Simulation summary

Formula & Symmetry & System & Theory & Result \\
\hline
AgCd₂AlTe₄ & I4̄2m & +3% biaxial strain in the (001) plane, other dimensions held & DFT-PBEsol & E(ε) − E(0) 16.17 meV per atom; mean in-plane stress (negative in compression) 2.522 GPa \\
CuPt₂Si & C2/m & - & DFT-r2SCAN & formation energy from the elements -0.43 eV per atom \\
Co₈Sn & I4/mmm & - & DFT-r2SCAN & density of states within about 0.2 eV of the Fermi energy 0.648 states/eV per atom; spin polarization P close to the Fermi level -52.38 %; max. atomic spin moment m_s 1.871 μB \\
Hg₄SSe₂Te & Cmmm & on the lattice of Eu4SSe2Te & DFT (LDA) & density of states within about 0.2 eV of the Fermi energy 0.663 states/eV per atom \\
V4GeSiN2 & P-6m2 & - & DFT-PBEsol & V/N 11.1 A^3/atom \\
GdKO₂ & R3̄m & - & DFT-HSE06 & formation energy from the elements -2.49 eV per atom \\
ErSeF & P4/nmm & - & SOGGA & net magnetic moment μ 0.96 μB/atom \\
Ba₂ZrPtO₆ & Fm3̄m & - & DFT (LDA) & polycrystalline shear modulus in the Voigt-Reuss-Hill approximation 102.1 GPa; aggregate Young's modulus Y (VRH) 260.1 GPa; C11 381.0 GPa; C12 96.70 GPa; C44 81.67 GPa \\